Simulation summary

Task: estimate the transition-state theory on HSE06-D3(BJ)//r²SCAN+rVV10 result for the reaction O-AlMe2* + H2O + H2O → O-AlMe(OH)* + CH4 + H2O (co-reactant's ligand exchange; following O-H* + AlMe3 → O-AlMe2* + CH4; the grafted Al is bonded to one O and one OH of the surface) on hydroxylated α-cristobalite SiO2(101) with 4.9 single silanols per nm² (1.63 nm² supercell) (remark: r2SCAN+rVV10 missed its lab check on barriers; other bonds change too).
Answer: log10 of the rate constant of crossing the barrier in s⁻¹ (from the adsorbed state, 100 °C) 5.4, log10 of the rate constant of crossing the barrier in s⁻¹ (from the adsorbed state, 200 °C) 7.0, log10 of the rate constant of crossing the barrier in s⁻¹ (from the adsorbed state, 300 °C) 8.0 and log10 of the rate constant of crossing the barrier in s⁻¹ (from the adsorbed state, 400 °C) 8.7

Q: What does rev-vdW-DF2//r²SCAN+rVV10 give for the ligand transfer F* + HCl → Cl* + HF, which hands Cl to a top Al atom (originally bonded to 2 O and 2 F) on fluorinated α-Al2O3 (0001) surface with an F coverage of 10.2 nm⁻² (1.37 nm² supercell) (remark: not checked against measurements; the starting site has a lower form)?
A: The adsorption energy before reaction (negative if bound) is -0.33 eV, the reaction energy (from the separated reactants to the separated products) is 0.20 eV, the reaction energy (from the separated reactants to the adsorbed products, before desorption) is 0.05 eV and the desorption energy of the gaseous product is 0.16 eV.